First-principles data

Crystal, Space group, Case, Functional, Remark, Result
InGaZnO4, P2/m, "W on Ga's site, with its cations ordered, net spin 0 μB at charge +3 and 1 μB at charge +2", HSE06, -, transition level above valence band (+3/+2) 2.24 eV; transition level below conduction band (+3/+2) 0.78 eV
FeCp2 adsorbed on α-cristobalite SiO2(101) with 4.9 single silanols per nm², -, "coverage 0.61 × 10¹⁴ cm⁻², molecular state", rev-vdW-DF2//r2SCAN+rVV10, the same calculation in r2SCAN+rVV10 missed its lab check, adsorption energy (negative if bound) -0.55 eV